Relaxed structures from a DFT study of Hf at the Σ3 (112)[1-10] symmetric tilt grain boundary in fcc Rh

They can include metastable forms and reference structures, such as a clean host or a free molecule. Learned potentials proposed many of the starting structures, and made any amorphous part.

A periodic cell (HfRh127), relaxed in r2SCAN with the first 24 atoms held:
128
Lattice="5.3749 6.5829 0 -5.3749 6.5829 0 0 0 25.2378" pbc="T T T"
Rh 0.672 1.58 0.533
Rh -2.016 8.163 0.533
Rh 0.672 8.163 0.533
Rh 3.359 8.163 0.533
Rh -3.359 6.036 1.347
Rh -0.672 6.036 1.347
Rh 2.016 6.036 1.347
Rh 4.703 6.036 1.347
Rh -2.016 3.812 1.971
Rh 0.672 3.812 1.971
Rh -2.016 10.395 1.971
Rh 0.672 10.395 1.971
Rh -4.703 7.104 23.267
Rh -2.016 7.104 23.267
Rh 0.672 7.104 23.267
Rh 3.359 7.104 23.267
Rh -0.672 2.744 23.891
Rh 2.016 2.744 23.891
Rh -0.672 9.327 23.891
Rh 2.016 9.327 23.891
Rh -2.016 4.871 24.705
Rh 0.672 4.871 24.705
Rh 3.359 4.871 24.705
Rh 0.672 11.454 24.705
Rh -0.672 1.651 2.812
Rh -3.361 8.237 2.812
Rh -0.672 8.236 2.81
Rh 2.017 8.236 2.812
Rh -4.706 6.036 3.638
Rh -2.017 6.037 3.64
Rh 0.673 6.037 3.64
Rh 3.362 6.036 3.638
Rh -0.673 3.848 4.33
Rh 2.015 3.849 4.326
Rh -0.673 10.436 4.331
Rh 2.013 10.432 4.326
Rh 0.671 1.666 5.147
Rh 3.359 8.249 5.147
Rh -2.016 8.254 5.142
Rh 0.671 8.254 5.142
Rh -3.351 6.065 5.925
Rh -0.673 6.067 5.945
Rh 2.004 6.065 5.925
Rh 4.702 6.069 5.957
Rh -2.02 3.865 6.652
Rh 0.677 3.865 6.652
Rh -2.01 10.451 6.651
Rh 0.666 10.452 6.651
Rh -0.673 1.672 7.474
Rh -0.673 8.248 7.46
Rh -3.36 8.263 7.467
Rh 2.014 8.262 7.467
Rh -4.716 6.088 8.291
Rh -2.02 6.082 8.263
Rh 0.675 6.082 8.263
Rh 3.371 6.088 8.29
Rh -0.674 3.903 8.95
Rh 2.039 3.921 8.946
Rh 1.989 10.505 8.946
Rh -0.673 10.483 8.972
Rh 0.675 1.716 9.791
Rh -2.02 8.261 9.796
Rh 0.673 8.261 9.795
Rh 3.353 8.299 9.791
Rh -3.351 6.089 10.625
Rh 2.004 6.089 10.626
Rh -0.673 6.11 10.659
Hf 4.701 6.201 10.905
Rh -2.032 3.9 11.227
Rh 0.685 3.901 11.226
Rh -2.037 10.422 11.245
Rh 0.689 10.422 11.245
Rh -3.386 8.311 12.097
Rh -0.674 8.325 12.089
Rh 2.038 8.31 12.096
Rh -0.674 1.923 12.172
Rh -3.373 4.944 13.163
Rh -0.675 4.949 13.161
Rh 2.023 4.943 13.163
Rh -0.674 11.431 13.233
Rh -4.718 7.063 13.922
Rh -2.02 7.079 13.941
Rh 0.673 7.079 13.941
Rh 3.371 7.063 13.922
Rh 2.011 2.711 14.61
Rh 2.015 9.294 14.61
Rh -0.674 2.718 14.656
Rh -0.674 9.248 14.658
Rh -2.022 4.891 15.442
Rh 0.673 4.891 15.442
Rh 3.352 4.881 15.464
Rh 0.675 11.464 15.464
Rh 4.702 7.096 16.245
Rh -3.363 7.097 16.254
Rh -0.674 7.088 16.259
Rh 2.016 7.097 16.253
Rh -2.02 2.705 16.973
Rh 0.673 2.705 16.974
Rh -2.019 9.283 16.978
Rh 0.673 9.283 16.978
Rh -3.358 4.9 17.782
Rh -0.674 4.9 17.776
Rh 2.011 4.9 17.781
Rh -0.674 11.483 17.78
Rh -4.704 7.095 18.569
Rh -2.017 7.094 18.571
Rh 0.672 7.094 18.57
Rh 3.359 7.095 18.569
Rh -0.673 2.717 19.296
Rh 2.014 2.717 19.298
Rh -0.673 9.3 19.298
Rh 2.015 9.3 19.299
Rh -2.015 4.914 20.095
Rh 0.67 4.914 20.095
Rh 3.358 4.915 20.095
Rh 0.671 11.498 20.095
Rh -3.36 7.106 20.902
Rh -0.672 7.107 20.9
Rh 2.015 7.107 20.902
Rh 4.702 7.106 20.901
Rh -2.015 2.713 21.601
Rh 0.671 2.713 21.601
Rh -2.016 9.296 21.6
Rh 0.671 9.296 21.601
Rh -3.359 4.928 22.426
Rh -0.672 4.929 22.425
Rh 2.014 4.928 22.425
Rh -0.672 11.512 22.425

A periodic cell (HfRh127), relaxed in r2SCAN with the first 24 atoms held:
128
Lattice="5.3749 6.5829 0 -5.3749 6.5829 0 0 0 25.2378" pbc="T T T"
Rh 0.672 1.58 0.533
Rh -2.016 8.163 0.533
Rh 0.672 8.163 0.533
Rh 3.359 8.163 0.533
Rh -3.359 6.036 1.347
Rh -0.672 6.036 1.347
Rh 2.016 6.036 1.347
Rh 4.703 6.036 1.347
Rh -2.016 3.812 1.971
Rh 0.672 3.812 1.971
Rh -2.016 10.395 1.971
Rh 0.672 10.395 1.971
Rh -4.703 7.104 23.267
Rh -2.016 7.104 23.267
Rh 0.672 7.104 23.267
Rh 3.359 7.104 23.267
Rh -0.672 2.744 23.891
Rh 2.016 2.744 23.891
Rh -0.672 9.327 23.891
Rh 2.016 9.327 23.891
Rh -2.016 4.871 24.705
Rh 0.672 4.871 24.705
Rh 3.359 4.871 24.705
Rh 0.672 11.454 24.705
Rh -0.672 1.648 2.814
Rh -3.36 8.229 2.81
Rh -0.672 8.23 2.81
Rh 2.016 8.229 2.81
Rh -4.705 6.027 3.64
Rh -2.016 6.028 3.639
Rh 0.672 6.028 3.639
Rh 3.361 6.027 3.64
Rh -0.673 3.842 4.321
Rh 2.016 3.841 4.323
Rh -0.673 10.422 4.325
Rh 2.013 10.424 4.323
Rh 0.673 1.654 5.138
Rh -2.015 8.239 5.137
Rh 0.67 8.239 5.137
Rh 3.358 8.236 5.138
Rh -3.362 6.047 5.944
Rh 2.015 6.047 5.944
Rh -0.673 6.054 5.947
Rh 4.702 6.049 5.954
Rh 0.67 3.85 6.638
Rh -2.014 3.85 6.638
Rh -2.016 10.43 6.654
Rh 0.672 10.429 6.653
Rh -3.375 8.243 7.434
Rh 2.029 8.243 7.434
Rh -0.673 1.659 7.455
Rh -0.673 8.246 7.457
Rh -4.697 6.061 8.281
Rh -2.012 6.061 8.27
Rh 0.668 6.061 8.27
Rh 3.353 6.061 8.281
Rh -0.673 3.844 8.936
Rh 2.007 3.872 8.948
Rh 2.022 10.454 8.947
Rh -0.673 10.448 8.963
Rh 0.672 1.673 9.792
Rh -2.029 8.252 9.783
Rh 0.682 8.252 9.783
Rh 3.356 8.256 9.792
Rh -0.673 6.067 10.595
Rh 4.702 6.092 10.643
Rh -3.334 6.122 10.651
Rh 1.988 6.121 10.65
Rh -2.014 3.868 11.247
Rh 0.668 3.867 11.248
Rh -2.028 10.468 11.225
Rh 0.682 10.469 11.224
Rh -0.674 1.737 12.089
Rh -3.402 8.324 12.093
Rh 2.054 8.326 12.093
Hf -0.673 8.341 12.166
Rh -0.675 5.02 13.145
Rh -3.365 4.978 13.157
Rh 2.016 4.978 13.156
Rh -0.675 11.539 13.163
Rh -4.71 7.11 13.964
Rh -2.067 7.1 13.995
Rh 0.72 7.099 13.994
Rh 3.363 7.11 13.964
Rh -0.674 2.757 14.593
Rh 2.012 2.755 14.604
Rh 2.014 9.337 14.604
Rh -0.674 9.355 14.7
Rh -2.01 4.914 15.449
Rh 0.662 4.914 15.449
Rh 3.352 4.923 15.451
Rh 0.674 11.505 15.451
Rh -3.372 7.132 16.297
Rh -0.673 7.134 16.266
Rh 2.024 7.133 16.296
Rh 4.701 7.131 16.267
Rh -2.014 2.737 16.967
Rh 0.667 2.736 16.967
Rh -2.029 9.313 16.993
Rh 0.682 9.312 16.994
Rh -3.358 4.924 17.783
Rh -0.674 4.927 17.779
Rh 2.011 4.924 17.783
Rh -0.674 11.509 17.78
Rh -4.706 7.118 18.581
Rh -2.016 7.117 18.586
Rh 0.671 7.118 18.586
Rh 3.361 7.118 18.581
Rh -0.673 2.739 19.298
Rh 2.01 2.739 19.302
Rh -0.674 9.322 19.304
Rh 2.018 9.322 19.302
Rh -2.016 4.93 20.097
Rh 0.67 4.93 20.098
Rh 3.359 4.931 20.097
Rh 0.671 11.514 20.097
Rh -3.361 7.118 20.909
Rh -0.672 7.12 20.91
Rh 2.016 7.119 20.909
Rh 4.702 7.119 20.905
Rh -2.015 2.724 21.603
Rh 0.67 2.724 21.603
Rh -2.017 9.308 21.602
Rh 0.673 9.308 21.602
Rh -3.36 4.933 22.427
Rh -0.672 4.935 22.426
Rh 2.016 4.934 22.427
Rh -0.672 11.517 22.426

A periodic cell (HfRh127), relaxed in r2SCAN with the first 24 atoms held:
128
Lattice="5.3749 6.5829 0 -5.3749 6.5829 0 0 0 25.2378" pbc="T T T"
Rh 0.672 1.58 0.533
Rh -2.016 8.163 0.533
Rh 0.672 8.163 0.533
Rh 3.359 8.163 0.533
Rh -3.359 6.036 1.347
Rh -0.672 6.036 1.347
Rh 2.016 6.036 1.347
Rh 4.703 6.036 1.347
Rh -2.016 3.812 1.971
Rh 0.672 3.812 1.971
Rh -2.016 10.395 1.971
Rh 0.672 10.395 1.971
Rh -4.703 7.104 23.267
Rh -2.016 7.104 23.267
Rh 0.672 7.104 23.267
Rh 3.359 7.104 23.267
Rh -0.672 2.744 23.891
Rh 2.016 2.744 23.891
Rh -0.672 9.327 23.891
Rh 2.016 9.327 23.891
Rh -2.016 4.871 24.705
Rh 0.672 4.871 24.705
Rh 3.359 4.871 24.705
Rh 0.672 11.454 24.705
Rh -0.673 1.638 2.812
Rh -3.359 8.222 2.813
Rh -0.672 8.221 2.813
Rh 2.016 8.221 2.812
Rh -4.706 6.008 3.637
Rh -2.016 6.01 3.635
Rh 0.675 6.008 3.637
Rh 3.359 6.005 3.637
Rh -0.672 3.819 4.334
Rh 2.017 3.817 4.334
Rh -0.676 10.4 4.334
Rh 2.014 10.401 4.334
Rh 0.671 1.625 5.142
Rh -2.016 8.214 5.149
Rh 0.671 8.207 5.141
Rh 3.359 8.209 5.144
Rh -3.363 6.017 5.937
Rh -0.672 6.017 5.937
Rh 2.015 6.011 5.948
Rh 4.7 6.012 5.947
Rh 0.66 3.811 6.642
Rh 0.683 10.394 6.642
Rh -2.016 3.81 6.668
Rh -2.015 10.396 6.682
Rh -0.673 1.612 7.461
Rh -3.361 8.201 7.457
Rh -0.673 8.201 7.457
Rh 2.013 8.195 7.46
Rh -2.016 5.97 8.246
Rh -4.706 6.004 8.273
Rh 0.674 6.003 8.273
Rh 3.359 5.992 8.289
Rh -0.67 3.806 8.977
Rh 2.011 3.814 9.007
Rh -0.671 10.398 9.007
Rh 2.009 10.389 8.977
Rh 0.686 1.631 9.784
Rh -2.017 8.158 9.765
Rh 0.654 8.214 9.785
Rh 3.357 8.19 9.801
Rh -3.358 5.99 10.598
Rh -0.676 5.99 10.598
Rh 2.01 6.035 10.627
Rh 4.707 6.035 10.625
Rh -2.017 3.8 11.306
Rh 0.637 3.79 11.313
Rh 0.704 10.373 11.314
Hf -2.017 10.309 11.414
Rh -0.683 1.66 12.09
Rh -3.409 8.153 12.059
Rh -0.627 8.154 12.058
Rh 2.022 8.243 12.091
Rh -3.365 5.058 13.156
Rh -0.671 5.058 13.156
Rh 2.001 5.105 13.18
Rh -0.662 11.689 13.18
Rh -4.694 7.195 14.036
Rh -2.017 7.173 13.996
Rh 0.66 7.195 14.036
Rh 3.357 7.18 14.012
Rh -0.673 2.827 14.587
Rh 2.021 2.824 14.555
Rh -0.68 9.407 14.556
Rh 2.013 9.41 14.588
Rh -2.017 4.979 15.44
Rh 3.357 4.975 15.439
Rh 0.661 4.982 15.459
Rh 0.68 11.565 15.459
Rh -3.355 7.186 16.297
Rh -0.679 7.187 16.296
Rh 2.014 7.185 16.296
Rh 4.702 7.185 16.296
Rh -2.017 9.374 16.95
Rh -2.017 2.788 16.958
Rh 0.673 2.787 16.958
Rh 0.668 9.37 16.958
Rh -3.36 4.967 17.779
Rh -0.674 4.967 17.779
Rh 2.014 4.967 17.778
Rh -0.673 11.55 17.778
Rh -4.703 7.152 18.594
Rh -2.016 7.155 18.596
Rh 0.671 7.152 18.594
Rh 3.359 7.153 18.593
Rh -0.673 2.771 19.288
Rh 2.015 2.771 19.286
Rh -0.674 9.354 19.287
Rh 2.014 9.354 19.288
Rh -2.016 4.956 20.095
Rh 0.671 4.955 20.097
Rh 3.359 4.956 20.096
Rh 0.672 11.538 20.097
Rh -3.36 7.139 20.914
Rh -0.673 7.14 20.914
Rh 2.015 7.139 20.913
Rh 4.703 7.139 20.913
Rh -2.016 2.743 21.595
Rh 0.672 2.743 21.596
Rh -2.016 9.326 21.596
Rh 0.671 9.325 21.596
Rh -3.36 4.942 22.427
Rh -0.671 4.943 22.426
Rh 2.016 4.942 22.427
Rh -0.672 11.525 22.427

A periodic cell (HfRh127), relaxed in r2SCAN with the first 24 atoms held:
128
Lattice="5.3749 6.5829 0 -5.3749 6.5829 0 0 0 25.2378" pbc="T T T"
Rh 0.672 1.58 0.533
Rh -2.016 8.163 0.533
Rh 0.672 8.163 0.533
Rh 3.359 8.163 0.533
Rh -3.359 6.036 1.347
Rh -0.672 6.036 1.347
Rh 2.016 6.036 1.347
Rh 4.703 6.036 1.347
Rh -2.016 3.812 1.971
Rh 0.672 3.812 1.971
Rh -2.016 10.395 1.971
Rh 0.672 10.395 1.971
Rh -4.703 7.104 23.267
Rh -2.016 7.104 23.267
Rh 0.672 7.104 23.267
Rh 3.359 7.104 23.267
Rh -0.672 2.744 23.891
Rh 2.016 2.744 23.891
Rh -0.672 9.327 23.891
Rh 2.016 9.327 23.891
Rh -2.016 4.871 24.705
Rh 0.672 4.871 24.705
Rh 3.359 4.871 24.705
Rh 0.672 11.454 24.705
Rh -0.672 1.645 2.819
Rh -3.36 8.222 2.812
Rh -0.672 8.231 2.817
Rh 2.015 8.222 2.812
Rh -4.703 6.018 3.647
Rh -2.016 6.022 3.638
Rh 0.672 6.022 3.638
Rh 3.359 6.018 3.647
Rh -0.673 3.831 4.341
Rh 1.998 3.828 4.305
Rh -0.673 10.416 4.336
Rh 2.031 10.412 4.305
Rh -2.014 8.225 5.144
Rh 0.668 8.225 5.144
Rh 0.674 1.641 5.152
Rh 3.356 8.224 5.152
Rh -0.673 6 5.932
Rh -3.358 6.039 5.954
Rh 2.011 6.039 5.954
Rh 4.701 6.022 5.961
Rh -2.018 3.827 6.67
Rh 0.672 3.827 6.669
Rh -2.026 10.414 6.652
Rh 0.681 10.415 6.652
Rh -0.673 1.636 7.475
Rh -3.338 8.25 7.464
Rh -0.674 8.203 7.462
Rh 1.991 8.251 7.464
Rh -2.017 6.024 8.28
Rh 0.673 6.024 8.28
Rh -4.69 6.051 8.285
Rh 3.345 6.051 8.284
Rh -0.674 3.835 8.992
Rh 1.982 3.837 8.993
Hf -0.674 10.429 9.019
Rh 2.045 10.421 8.993
Rh 0.668 1.626 9.816
Rh -2.03 8.181 9.815
Rh 0.682 8.18 9.814
Rh 3.36 8.209 9.816
Rh -0.674 6.024 10.641
Rh -3.386 6.006 10.659
Rh 2.038 6.006 10.658
Rh 4.701 6.063 10.692
Rh -2.02 3.815 11.307
Rh 0.673 3.814 11.306
Rh -2.024 10.37 11.344
Rh 0.677 10.37 11.343
Rh -0.674 1.719 12.116
Rh -3.374 8.25 12.096
Rh 2.027 8.249 12.095
Rh -0.673 8.251 12.084
Rh -3.351 5.036 13.174
Rh -0.675 5.021 13.163
Rh 2.002 5.036 13.174
Rh -0.674 11.603 13.172
Rh -4.71 7.141 13.995
Rh -2.016 7.142 13.991
Rh 0.67 7.142 13.99
Rh 3.364 7.141 13.995
Rh -0.674 2.787 14.602
Rh 2.013 2.787 14.594
Rh -0.674 9.364 14.59
Rh 2.014 9.369 14.595
Rh 3.356 4.948 15.449
Rh -2.016 4.951 15.449
Rh 0.669 4.951 15.449
Rh 0.671 11.53 15.449
Rh -3.361 7.157 16.279
Rh -0.673 7.155 16.279
Rh 2.014 7.157 16.279
Rh 4.702 7.155 16.282
Rh -2.017 2.761 16.963
Rh 0.671 2.761 16.963
Rh -2.017 9.342 16.962
Rh 0.67 9.342 16.962
Rh -3.36 4.945 17.778
Rh -0.673 4.946 17.78
Rh 2.014 4.946 17.778
Rh -0.673 11.528 17.778
Rh -4.703 7.134 18.585
Rh -2.017 7.134 18.584
Rh 0.672 7.134 18.584
Rh 3.359 7.135 18.585
Rh -0.673 2.755 19.29
Rh 2.014 2.754 19.29
Rh -0.673 9.336 19.289
Rh 2.014 9.336 19.291
Rh -2.016 4.943 20.096
Rh 0.672 4.942 20.096
Rh 3.359 4.942 20.095
Rh 0.671 11.525 20.095
Rh -3.36 7.129 20.909
Rh -0.672 7.129 20.909
Rh 2.015 7.129 20.91
Rh 4.702 7.129 20.909
Rh -2.016 2.733 21.597
Rh 0.671 2.733 21.597
Rh -2.016 9.316 21.597
Rh 0.671 9.316 21.597
Rh -3.359 4.938 22.426
Rh -0.672 4.938 22.427
Rh 2.016 4.938 22.426
Rh -0.672 11.52 22.425

A periodic cell (HfRh127), relaxed in r2SCAN with the first 24 atoms held:
128
Lattice="5.3749 6.5829 0 -5.3749 6.5829 0 0 0 25.2378" pbc="T T T"
Rh 0.672 1.58 0.533
Rh -2.016 8.163 0.533
Rh 0.672 8.163 0.533
Rh 3.359 8.163 0.533
Rh -3.359 6.036 1.347
Rh -0.672 6.036 1.347
Rh 2.016 6.036 1.347
Rh 4.703 6.036 1.347
Rh -2.016 3.812 1.971
Rh 0.672 3.812 1.971
Rh -2.016 10.395 1.971
Rh 0.672 10.395 1.971
Rh -4.703 7.104 23.267
Rh -2.016 7.104 23.267
Rh 0.672 7.104 23.267
Rh 3.359 7.104 23.267
Rh -0.672 2.744 23.891
Rh 2.016 2.744 23.891
Rh -0.672 9.327 23.891
Rh 2.016 9.327 23.891
Rh -2.016 4.871 24.705
Rh 0.672 4.871 24.705
Rh 3.359 4.871 24.705
Rh 0.672 11.454 24.705
Rh -0.672 1.646 2.809
Rh -3.358 8.231 2.81
Rh -0.673 8.232 2.81
Rh 2.016 8.229 2.809
Rh -4.703 6.023 3.64
Rh -2.016 6.03 3.643
Rh 0.671 6.023 3.64
Rh 3.359 6.027 3.645
Rh -0.674 3.841 4.325
Rh 2.015 3.838 4.336
Rh -0.674 10.421 4.336
Rh 2.016 10.424 4.326
Rh 0.657 1.655 5.116
Rh -2.016 8.239 5.143
Rh 0.685 8.238 5.116
Rh 3.359 8.234 5.145
Rh -3.358 6.047 5.945
Rh -0.676 6.047 5.945
Rh 2.01 6.047 5.955
Rh 4.706 6.047 5.955
Rh -2.015 3.817 6.648
Rh 0.668 3.85 6.658
Rh -2.016 10.42 6.675
Rh 0.677 10.432 6.658
Rh -0.673 1.656 7.466
Rh -3.372 8.241 7.452
Rh -0.661 8.241 7.452
Rh 2.014 8.239 7.466
Rh -2.016 6.032 8.278
Rh -4.677 6.082 8.278
Rh 0.646 6.083 8.278
Rh 3.36 6.059 8.291
Rh -0.672 3.864 8.973
Rh 2.004 3.883 8.966
Rh 2.014 10.447 8.972
Rh -0.662 10.465 8.966
Rh 0.647 1.657 9.813
Hf -2.017 8.231 9.826
Rh 0.694 8.24 9.813
Rh 3.358 8.24 9.813
Rh -3.38 6.045 10.665
Rh -0.654 6.045 10.663
Rh 2.008 6.078 10.655
Rh 4.708 6.079 10.656
Rh -2.017 3.84 11.267
Rh 0.692 3.823 11.279
Rh 0.649 10.407 11.278
Rh -2.017 10.477 11.274
Rh -0.675 1.72 12.106
Rh -3.388 8.341 12.135
Rh -0.646 8.34 12.135
Rh 2.016 8.302 12.106
Rh -3.361 4.984 13.161
Rh -0.675 4.985 13.161
Rh 2.008 4.983 13.177
Rh -0.669 11.566 13.177
Rh -4.708 7.105 13.983
Rh -2.017 7.121 13.957
Rh 0.675 7.106 13.983
Rh 3.358 7.11 13.97
Rh -0.673 2.754 14.608
Rh 2.014 2.761 14.636
Rh -0.674 9.343 14.636
Rh 2.014 9.337 14.608
Rh -2.017 4.929 15.443
Rh 0.664 4.922 15.453
Rh 3.358 4.928 15.454
Rh 0.676 11.505 15.453
Rh -3.36 7.135 16.27
Rh -0.674 7.134 16.271
Rh 2.015 7.133 16.271
Rh 4.701 7.133 16.271
Rh -2.017 2.739 16.967
Rh 0.669 2.738 16.972
Rh -2.017 9.321 16.979
Rh 0.673 9.321 16.971
Rh -3.36 4.928 17.778
Rh -0.674 4.929 17.779
Rh 2.013 4.929 17.781
Rh -0.672 11.512 17.781
Rh -4.704 7.12 18.579
Rh -2.016 7.119 18.581
Rh 0.672 7.12 18.579
Rh 3.359 7.12 18.58
Rh -0.674 2.741 19.295
Rh 2.014 2.74 19.296
Rh -0.673 9.323 19.296
Rh 2.016 9.323 19.295
Rh -2.016 4.932 20.096
Rh 0.671 4.932 20.096
Rh 3.359 4.933 20.096
Rh 0.672 11.515 20.096
Rh -3.36 7.121 20.907
Rh -0.672 7.121 20.907
Rh 2.015 7.121 20.906
Rh 4.703 7.121 20.906
Rh -2.016 2.726 21.6
Rh 0.67 2.726 21.6
Rh -2.016 9.31 21.599
Rh 0.672 9.309 21.6
Rh -3.359 4.935 22.426
Rh -0.672 4.935 22.426
Rh 2.016 4.935 22.426
Rh -0.672 11.518 22.426

A slab (HfRh127), relaxed in r2SCAN with the first 24 atoms held:
128
Lattice="5.3749 6.5829 0 -5.3749 6.5829 0 0 0 36.99" pbc="T T F"
Rh -4.706 7.118 16.522
Rh -2.018 7.118 16.522
Rh 0.669 7.118 16.522
Rh 3.356 7.118 16.522
Rh -0.675 2.756 17.149
Rh 2.013 2.756 17.149
Rh -0.675 9.339 17.149
Rh 2.013 9.339 17.149
Rh -2.019 4.884 17.958
Rh 0.669 4.884 17.958
Rh 3.357 4.884 17.958
Rh 0.669 11.467 17.958
Rh 0.669 1.593 19.028
Rh -2.018 8.175 19.028
Rh 0.669 8.175 19.028
Rh 3.356 8.175 19.028
Rh -3.362 6.047 19.837
Rh -0.675 6.047 19.837
Rh 2.013 6.048 19.837
Rh 4.7 6.047 19.837
Rh -2.019 3.826 20.464
Rh 0.669 3.826 20.464
Rh -2.018 10.409 20.464
Rh 0.669 10.409 20.464
Rh -3.363 5.003 6.496
Rh -0.675 5.003 6.496
Rh 2.012 5.003 6.496
Rh -0.675 11.586 6.496
Rh -4.708 7.145 7.215
Rh -2.021 7.145 7.215
Rh 0.667 7.145 7.215
Rh 3.354 7.145 7.215
Rh -0.676 2.736 7.86
Rh 2.012 2.736 7.86
Rh -0.676 9.319 7.86
Rh 2.012 9.319 7.86
Rh -2.019 4.94 8.713
Rh 0.668 4.94 8.713
Rh 3.356 4.94 8.713
Rh 0.668 11.523 8.713
Rh -3.364 7.163 9.509
Rh -0.676 7.163 9.509
Rh 2.011 7.163 9.509
Rh 4.699 7.163 9.509
Rh -2.019 2.761 10.22
Rh 0.669 2.761 10.22
Rh -2.019 9.344 10.22
Rh 0.669 9.344 10.22
Rh -3.362 4.942 11.011
Rh -0.675 4.942 11.011
Rh 2.013 4.942 11.011
Rh -0.675 11.525 11.011
Rh -4.706 7.134 11.808
Rh -2.019 7.135 11.808
Rh 0.669 7.135 11.808
Rh 3.356 7.135 11.808
Rh -0.675 2.757 12.543
Rh 2.013 2.758 12.543
Rh -0.675 9.34 12.543
Rh 2.013 9.34 12.543
Rh -2.019 4.953 13.348
Rh 0.669 4.953 13.348
Rh 3.356 4.953 13.348
Rh 0.669 11.536 13.348
Rh -3.362 7.14 14.149
Rh -0.675 7.14 14.148
Rh 2.013 7.14 14.148
Rh 4.7 7.14 14.149
Rh -2.019 2.742 14.848
Rh 0.669 2.742 14.849
Rh -2.019 9.325 14.848
Rh 0.669 9.325 14.848
Rh -3.362 4.951 15.678
Rh -0.675 4.951 15.679
Rh 2.012 4.951 15.679
Rh -0.675 11.534 15.679
Rh -0.675 1.656 21.308
Rh -3.363 8.242 21.307
Rh -0.675 8.242 21.306
Rh 2.013 8.243 21.307
Rh -4.709 6.031 22.134
Rh -2.02 6.032 22.134
Rh 0.67 6.032 22.134
Rh 3.359 6.031 22.135
Rh -0.675 3.843 22.841
Rh 2.014 3.844 22.84
Rh -0.675 10.432 22.845
Rh 2.01 10.427 22.84
Rh 0.668 1.657 23.64
Rh -2.018 8.245 23.64
Rh 0.668 8.245 23.64
Rh 3.356 8.24 23.64
Rh -3.352 6.046 24.417
Rh -0.675 6.046 24.436
Rh 2.002 6.046 24.418
Rh 4.7 6.049 24.452
Rh -2.022 3.84 25.184
Rh 0.672 3.84 25.184
Rh -2.016 10.429 25.183
Rh 0.666 10.429 25.183
Rh -0.675 1.641 25.991
Rh -3.364 8.23 25.978
Rh -0.674 8.213 25.971
Rh 2.014 8.231 25.977
Rh -2.024 6.046 26.749
Rh 0.674 6.046 26.749
Rh -4.721 6.053 26.787
Rh 3.37 6.053 26.788
Rh -0.677 3.876 27.477
Rh 2.041 3.885 27.484
Rh -0.677 10.449 27.505
Rh 1.981 10.468 27.483
Rh 0.67 1.66 28.282
Rh -2.021 8.209 28.273
Rh 0.67 8.209 28.273
Rh 3.353 8.244 28.281
Rh -3.345 6.004 29.108
Rh -0.677 6.018 29.143
Rh 1.993 6.002 29.108
Hf 4.698 6.075 29.332
Rh -2.035 3.865 29.765
Rh 0.681 3.866 29.766
Rh -2.048 10.362 29.808
Rh 0.694 10.363 29.807
Rh -3.42 8.209 30.517
Rh 2.067 8.21 30.516
Rh -0.676 8.255 30.495
Rh -0.676 1.785 30.593
